Calculated properties

| crystal | space group | case | theory | remark | result |
|---|---|---|---|---|---|
| gaseous GaCpMe | - | name: (cyclopentadienyl)(methyl)gallium | G0W0@ωB97X-D3(BJ)//ωB97X-D3(BJ) | not checked against measurements | binding energy of occupied level 13, counted from the highest, with levels of like energy grouped 22.2 eV; binding energy of occupied level 14, counted from the highest, with levels of like energy grouped 25.5 eV; binding energy of occupied level 15, counted from the highest, with levels of like energy grouped 26.9 eV |
| wurtzite GaN | P63mc | Fe on Ga's site next to S on N's site, charge 0, spin 2, about Cs symmetry, nucleus: S with 3 Ga at 2.23 to 2.24 Å and 1 Fe at 2.29 Å, part of the defect, 2.29 Å from the atom with the most spin | DD-PBE0 on HSE06 geometries | the isotropic part lacks core polarization | isotropic ³³S hyperfine constant 12.0 MHz; ³³S axial hyperfine coupling constant b (where A∥ = a + 2b) 1.12 MHz |
| CH<sub>3</sub>NCH on the Si-terminated IrSi(011) surface (axes b < a < c) with a precoverage of 7.6 Si per nm² | - | A = 1.57 nm² | rev-vdW-DF2 | - | q<sub>ads</sub> (Bader) -1.77 e; change in surface work function after adsorption -0.34 eV; highest-frequency harmonic mode of the adsorbate 2998 cm-1 |
| pristine Ge(100) in the p(2×2) asymmetric-dimer structure | - | band of the antisymmetric C-H stretch of CH2 bonded to C and N (the higher in wavenumber of 2 such; 2 modes per cell) at the reacting site after the step Hf(NEtMe)4 → Hf(NEtMe)3* + NEtMe*, simulation cell of 1.3 nm² | r2SCAN+rVV10 | the product may have lower forms | lowest harmonic normal-mode frequency within the band 3007 cm-1; maximum harmonic wavenumber among the band's modes 3033 cm-1 |
| c-BAs | - | Ca<sub>i</sub> diffusion, path: the lowest for long-range travel, charge +2 | GGA-PBEsol | not checked against measurements | ΔP<sub>min</sub>, lowest principal value of the transition-state elastic dipole tensor less the orientational average of the ground-state one (P > 0 for expansion) -16.1 eV; middle eigenvalue of ΔP = P<sub>saddle</sub> − ⟨P<sub>ground</sub> state⟩, with ⟨ ⟩ the average over orientations (positive for lattice expansion) 11.8 eV; highest principal value of the activation elastic dipole tensor (saddle point minus orientation-averaged ground state, positive for expansion) 11.8 eV |
| HfI<sub>4</sub> precursor or reactant on an unpassivated monoclinic ZrO<sub>2</sub>(-111) surface | - | 0.75 intact molecules per nm² | RPBE-D3//r2SCAN+rVV10 | not checked against measurements | ΔE<sub>ads</sub> (negative means binding) -3.03 eV |
| a-SiO<sub>2</sub> (1.4 free OH nm⁻²) | - | etch step (*O)3Si(OH) + HF(g) + NH3(g) → (*O)3SiF + H2O(g) + NH3(g) (HF replacing OH, with NH3 as the proton's relay), Si site with initial Si-O bond lengths of 1.62, 1.64, 1.64 and 1.66 Å, cleavage of the 1.62 Å bond, 1.45 nm² surface cell | RPBE//r2SCAN+rVV10 | not checked against measurements; one patch of a glass that a learned potential made; one site of one small amorphous model; other bonds change too; the surface is metastable, as it has a lower form | ΔE (separated reactants → separated products) -0.46 eV |
| second intermediate in the aqueous cleavage of the B-N bond of B(NH2)2-NHB(NH2)2 (a cluster model of boron nitride) by HF | - | 3 further explicit waters, etchant at 1 mol/L, associative path; at this point: adduct | B3LYP-D4/C-PCM | - | B–N distance to the leaving group 1.584 Å; new B–F bond length 1.438 Å; ∠(new ligand–central atom–leaving group) 107 degrees |
| amorphous In-Zn-O with In:Zn = 1:1 | - | In atom (neighbours O at 2.09, 2.13, 2.13, 2.17 and 2.24 Å; nearest metal Zn at 2.89 Å), non-defective cell, melt-quench realization 7 | HSE06 ΔSCF on r2SCAN geometries | not checked against measurements; a learned potential made the glass | ΔE<sub>B</sub>(In 3d) with respect to the pristine-film In average -0.27 eV |
| bare β-Si3N4(0001) | - | N atom (bonded to C and W, and to Si of the surface) of intact adsorbed W(NtBu)2(NMe2)2, coverage 0.67 per nm² | r2SCAN ΔSCF on r2SCAN+rVV10 geometries | its lab check passed, but had no case like this; the surface is metastable, as it has a lower form; partly dissociated, with a bond stretched by over 18% | initial-state term of ΔE<sub>B</sub>(N 1s) relative to the substrate line 0.81 eV |
| AlAs:Si (F-43m, [Si] = 1.4×10²¹ cm⁻³, 6.25% of the As sublattice) | - | neutral dopants arranged periodically, fixed undoped r2SCAN cell, without spin-orbit interaction | HSE06 on r2SCAN geometries | not checked against measurements | spectral weight retained by the unfolded band at E<sub>F</sub> 67 %; Si character of the band at the Fermi surface 14 %; Fermi-surface band character from the original atom on the dopant site, before substitution 5.1 % |
| arsenic replacing a dangling-bond carbon atom back-bonded to three silicon atoms close to the interface of SiO<sub>2</sub> with the polar surfaces of 4H-SiC | - | depth 0.9 Å in the 4H-SiC, SiO<sub>2</sub> on C-face (000-1), interface 2 | HSE06 | one site in one model; this method missed its lab check | position of the +1/0 charge transition level relative to the valence-band maximum of 4H-SiC 0.06 eV |